Calculated properties

ordered Ga0.75Al0.25Sb0.5As0.5 in P-4m2, no. 115 was studied in r²SCAN, where its calculated largest spacing between adjacent energy levels near the Fermi level equals 0.778 eV and its calculated highest occupied to lowest unoccupied eigenvalue gap equals 0.778 eV.
The neutral Mg self-interstitial (Mg(i)) in Mg3Pb2As2O2 in I4/mmm, no. 139 (supercell of 36 atoms) was studied in DFT-LDA, where its calculated largest spacing between adjacent energy levels near the Fermi level equals 0.404 eV and its calculated highest occupied to lowest unoccupied eigenvalue gap equals 0.404 eV.
Within HSE, a neutral Pt vacancy (V(Pt)) (next to 6 S) in a sheet of ordered PtSe0.25S1.75 (supercell of 36 atoms) is found to have a calculated largest spacing between adjacent energy levels near the Fermi level of 1.485 eV and a calculated highest occupied to lowest unoccupied eigenvalue gap of 0.437 eV.
Within PBE+D3, Sn2GeSiO8 in Cmmm is found to have a calculated largest spacing between adjacent energy levels near the Fermi level of 1.230 eV and a calculated highest occupied to lowest unoccupied eigenvalue gap of 1.230 eV.
Br incorporated on the Se sublattice (Br(Se)) in ordered Mg0.5Zn0.5S0.5Se0.5 in Pmm2, no. 25 (1/8 substitution) was studied in GGA-PBE, where its calculated largest spacing between adjacent energy levels near the Fermi level equals 1.863 eV and its calculated highest occupied to lowest unoccupied eigenvalue gap equals 0.000 eV.
Within PBE+D3(BJ), Sn3MgO4 in P21/m, no. 11 is found to have a calculated largest spacing between adjacent energy levels near the Fermi level of 0.532 eV and a calculated highest occupied to lowest unoccupied eigenvalue gap of 0.532 eV.
Within HSEsol, a neutral O vacancy (next to 1 Se and 2 V) in VSeO4 in P21/c (48-atom cell) is found to have a calculated largest spacing between adjacent energy levels near the Fermi level of 1.964 eV, a calculated highest occupied to lowest unoccupied eigenvalue gap of 1.964 eV, a net magnetic moment of the simulation cell (spin only) of 8 μB and a maximum local spin moment of 0.725 μB.
Within HSE06@PBE, NaMgAs in P4/nmm is found to have a calculated largest spacing between adjacent energy levels near the Fermi level of 1.715 eV and a calculated highest occupied to lowest unoccupied eigenvalue gap of 1.715 eV.
Within HSE06@PBE, Mg2GeSiO6 in R3 is found to have a calculated largest spacing between adjacent energy levels near the Fermi level of 6.553 eV and a calculated highest occupied to lowest unoccupied eigenvalue gap of 6.553 eV.
Within LDA+U, N substituting for O (site 1 of 2) in ScCu2InO4 in P-3m1 (1 in 16) is found to have a calculated largest spacing between adjacent energy levels near the Fermi level of 0.646 eV and a calculated highest occupied to lowest unoccupied eigenvalue gap of 0.000 eV.
A neutral O vacancy (V(O)) (site 2 of 3) in thortveitite-type indium disilicate (supercell of 33 atoms) was studied in GGA-PBE, where its calculated largest spacing between adjacent energy levels near the Fermi level equals 2.332 eV and its calculated highest occupied to lowest unoccupied eigenvalue gap equals 2.332 eV.
Within GGA-PBEsol, a neutral B-on-As antisite in BAs in I-4m2 (under -0.8% of biaxial strain in the (001) plane, 32-atom cell) is found to have a calculated largest spacing between adjacent energy levels near the Fermi level of 0.970 eV and a calculated highest occupied to lowest unoccupied eigenvalue gap of 0.000 eV. When undoped BAs (zincblende, F-43m) is measured, the band gap is 1.82 eV.